Computed values

1. sodium manganese(III) oxide (P-1), biaxially strained by -3% in the (001) plane: DFT (PBEsol) longest distance from Na to its first shell of neighbours 2.367 Å, strain normal to the (001) plane 1.693 %
2. Cl3Cs2I3Zr (R3m): PET-OMat-S (machine-learned potential) volume 43.2 Å³ per atom
3. BiGa2LaO6 (I-42m): SevenNet-l3i5 (machine-learned potential) (remark: without LO-TO splitting) top optical phonon 666 cm⁻¹
4. MgGeN2 (P3m1): DFT (PBEsol) volume 12.0 Å³ per atom
5. HfS6Zr2 (P-3m1): rev-vdW-DF2 volume 22.2 Å³ per atom
6. 2H-carborundum (P63mc), biaxially strained by +1.5% in the (0001) plane: Vashishta (force field) energy relative to the unstrained cell 6.141 meV/atom, mean in-plane stress, positive in tension 6.264 GPa
7. A15 AuZr3, +2% biaxial strain in (110), no Poisson relaxation: DFT (PBE) mean distance to the nearest neighbour 2.870 Å, shortest distance from Zr to its first shell of neighbours 2.789 Å, longest distance from Zr to its first shell of neighbours 3.458 Å
8. O3PV (P4mm), at p = 5 GPa: r2SCAN+rVV10 density of states within about 0.2 eV of the Fermi level 0.365 states/eV per atom, spin polarisation near the Fermi level 57.42 %, largest spin moment on one atom 1.209 μB
9. AuCuSn (I4/mmm): DFT (PBE) density of states within about 0.2 eV of the Fermi level 0.320 states/eV per atom, Drude plasma energy (mean over directions) 7.052 eV, Drude plasma energy (in the basal plane) 7.566 eV, Drude plasma energy (along c) 5.892 eV, resistivity times mean free path, ρλ (mean over directions) 10.88 10⁻¹⁶ Ω m², resistivity times mean free path, ρλ (in the basal plane) 9.565 10⁻¹⁶ Ω m²
10. cobalt monosilicide (Pmmn): DFT (r2SCAN) density of states within about 0.2 eV of the Fermi level 0.342 states/eV per atom, mean Fermi velocity 4.230 10⁵ m/s, spin polarisation near the Fermi level -21.21 %, largest spin moment on one atom 0.669 μB
11. CNNbZr (Pmm2): PET-OMat-S (machine-learned potential) bulk modulus 224 GPa
12. CrH3K (Pm-3m): DFT (PBEsol) density 2.749 g/cm³, mean distance to the nearest neighbour 2.082 Å, lattice constant a 3.845 Å, mean distance from the H site to its 2 nearest neighbours 1.923 Å
13. BaBPF10 (P-62m), +0.5% biaxial strain in the (0001) plane: DFT (PBE) calculated smallest direct gap 7.222 eV
14. Bi3InTe3 (R3m), +3% biaxial strain in (0001), no Poisson relaxation: PBE+D3(BJ) energy relative to the unstrained cell 11.08 meV/atom, mean in-plane stress, positive in tension 1.596 GPa
15. europium monotelluride (Fm-3m), +1% strain applied along the [111] axis: DFT (PBEsol) net moment 3.49 μB per atom
16. hexagonal lanthanum oxysulphide, biaxially strained by +1.2% in the (11-20) plane: DFT (PBEsol) (remark: without LO-TO splitting) top optical phonon 396 cm⁻¹